Computed values

1. Hf2ZrSnO8 in Pm, monoclinic: PBE (remark: doubtful: the cell and its end members may not have kept one structure) mixing energy relative to HfZrO4 and HfSnO4 in the P21/m structure 10.26 meV/atom